Calculated properties

Q: What does r²SCAN give for Cu on the Si site at the (114)[11̄0] symmetric tilt grain boundary in C11b WSi₂ (one solute per 0.82 nm² of boundary area) (remark: not checked against measurements)?
A: The free-surface segregation energy from a substitutional site in bulk WSi2 (negative if bound) (solute left where the cleavage finds it) is -0.05 eV.

Q: What does r²SCAN give for B substituting for Si at the coincidence interface of tetragonal WSi2(110) with Si-terminated 3C-SiC(111) (one solute atom per 0.71 nm², matched at 4:9 surface cells, rotated by 0.2°, SiC strained by -1.7% and -2.5%) (remark: not checked against measurements; an idealized interface, with no sites tried inside the SiC; includes a transfer of charge that parted faces wouldn't have)?
A: The free-surface segregation energy from a substitutional site in bulk WSi2 (negative if bound) (solute on the SiC fracture surface) is -0.87 eV.